Calculated properties

[HSE06+D3(BJ)] tungsten sulfide selenide (WSeS) (C2/m) (remark: doubtful: it includes the strain energy of another functional's geometry): energy of mixing from WSe2 and WS2 in the P63/mmc structure = 1.748 meV/atom